| compound | method | remark | nearest-neighbour distance to Rh at the foot of the step [Å] | QTAIM charge at the foot of the step [e] | absolute Hirshfeld spin moment at the foot of the step [Bohr magnetons] |
|---|---|---|---|---|---|
| lone Ir adatom at a square-microfaceted A step on Rh(111) | PBEsol | the adatom is metastable, as it's lower once it enters or rearranges the surface | 2.48 | -0.13 | 0.00 |